Task: estimate the DFT (r2SCAN) result for C substituting for Si at the (011) twin boundary in C54 TiSi2 (0.88 solute atoms nm⁻², cell setting with a shortest and c longest).
Answer: shortest C–Si interatomic distance 1.92 Å, shortest C–Ti interatomic distance 2.40 Å, Bader-analysis charge state of the carbon solute (negative = electrons gained) -1.86 e and GB expansion along the plane normal, referenced to the clean GB -0.05 Å